Simulation summary

With WC, we obtain for Au_Ag in LuAgSn (space group P-62m, #189) (11.1% Au doping) a density of electronic states g(E) within roughly 0.4 eV on either side of the Fermi level of 0.199 states/eV per atom. Calculations on half-Heusler TaCoSn (space group F-43m) with HSE06 yield an average electron effective mass of 0.85 m_0. Calculations on the (11-20) surface of YAuSi (space group P63mc, #186) (6.4 Å thick) with MVS (remark: doubtful) yield a density of electronic states g(E) within roughly 0.2 eV on either side of the Fermi level of 0.357 states/eV per atom. Calculations on Vac_Sc^0 in LiScPdSn (space group F-43m, #216) (32-atom supercell, elemental reference states) with GGA-PBEsol yield a formation enthalpy of 1.45 eV. Calculations on BaCaMn4Bi4 (space group Pm, #6) with SevenNet-l3i5 (machine-learned potential) (remark: not the ground state; doubtful: it relaxed to a cell whose proportions differ from the given one's by over 8%) yield a B_0 of 26 GPa. With r2SCAN+D3(BJ), we obtain for As substituting for S (site 1 of 5) in Hf3Ta2S5Se5 (space group P3m1) (1 in 15) a substitutional energy of 1.52 eV. With HSE06, we obtain for the (11-20) surface of BaSrSbI (space group R3m, #160) (7.3 Å thick) a calculated lowest direct bandgap of 1.199 eV. With MACE-MPA-0 (machine-learned potential), we obtain for Mn_Pt in Pt3In7 (space group Im-3m, #229) (1 in every 12 substituted) a substitutional energy of 1.92 eV. With GGA-PBEsol, we obtain for Al_Cr in Z-phase NbCrN (1 in every 8 substituted) a substitutional energy of 0.45 eV. With r2SCAN+D3(BJ)-ATM, we obtain for Vac_Zn^0 (site 1 of 3) in ordered Cd0.5Zn0.5Se (space group C2, #5) (calculated in a cell of 36 atoms) (remark: doubtful: the moment doesn't fit the electron count, so bands are partly filled on this k-mesh) a M_tot per cell of 1.087 Bohr magnetons and a maximum spin magnetic moment on a single atom of 0.187 Bohr magnetons. Calculations on a neutral I-on-Te antisite in K2TeBr4I2 (space group I4/m) (36-atom cell, from the pure elements) with GGA-PBEsol yield a formation enthalpy of 2.21 eV. Calculations on the (101) surface of Hf5Te4 (space group I4/m, #87) (7.0 Å thick) with HSE06 yield a calculated energy gap of 0.00 eV. Calculations on a neutral Co vacancy in Ac2CoCuO6 (space group C2/m) (40-atom cell) with GGA-PBEsol yield a density of electronic states g(E) within roughly 0.4 eV on either side of the Fermi level of 0.514 states/eV per atom, a spin polarization ratio near the Fermi energy of -54.26 % and a maximum spin magnetic moment on a single atom of 1.282 Bohr magnetons. With r²SCAN, we obtain for Fe_W in ZnWF6 (space group R-3, #148) (1 in every 4 substituted) a cell parameter a of 5.094 Å, a c of 13.96 Å, a doped-site bond distance d_avg, averaged over the 6 nearest neighbours of 1.951 Å and an atomic volume change ΔΩ/Ω_0 of 1.439 %. With mBEEF, we obtain for the (100) surface of Pd4Ge (space group Cmmm, #65) (6.0 Å thick) an E_vac − E_F of 4.83 eV. With PBEsol+SOC, we obtain for the (100) surface of LaScIn (space group P4/nmm, #129) (9.4 Å thick) an E_vac − E_F of 2.96 eV. With r²SCAN, we obtain for Cu_Ir in A15 Nb3Ir (1 in every 8 substituted) a cell parameter a of 5.144 Å, a doped-site bond distance d_avg, averaged over the 12 nearest neighbours of 2.875 Å and an atomic volume change ΔΩ/Ω_0 of -0.294 %. With PBEsol+D3, we obtain for CsO3Br (space group R3m, #160) a calculated energy gap of 4.39 eV. With GGA-PBEsol, we obtain for Ga substituting for Al (site 2 of 3) in Ti4TaAl5 (space group P4/mmm) (1 in 20) a density of electronic states g(E) within roughly 0.4 eV on either side of the Fermi level of 0.801 states/eV per atom. Calculations on HfGe2SiO8 (space group Pm) with GW (G0W0 from r2SCAN) yield a calculated largest energy gap near the Fermi level of 4.031 eV and a calculated energy of the lowest unoccupied state relative to the highest occupied state of 4.031 eV. Calculations on KRhTe2 (space group P-3m1) with PET-OMAD-S (machine-learned potential) yield a ΔH_f of -0.59 eV/atom. Calculations on the (010) surface of RbBeCl3 (space group Cmc21, #36) (20.6 Å thick) with GGA-PBEsol yield a CBM depth below vacuum of 1.68 eV. Calculations on a neutral Xe interstitial in MnCr2GeSe6 (space group R3) (30-atom cell, from the pure elements) with r2SCAN+rVV10 (remark: doubtful: it includes the strain energy of another functional's geometry) yield a formation enthalpy of 4.32 eV. Calculations on Sb_Te in a sheet of Ag2TeI6 (1 in every 4 substituted) with HSE06 yield an E_vac − E_F of 6.25 eV.